[DFT (r2SCAN)] (11-26)-oriented SnMgO3 surface (space group R3c) (remark: may be polar): surface energy = 1.88 J/m2
[r2SCAN+rVV10] (110)-oriented BaGe2P2 surface (space group P42mc) (remark: may be polar): surface energy = 0.90 J/m2
[DFT (r2SCAN)] VMo4Si3 (space group I4/mcm), (321) surface: surface energy = 2.59 J/m2
[r2SCAN+rVV10] (100)-oriented Sr3SiO surface (space group Pnma): surface energy = 0.76 J/m2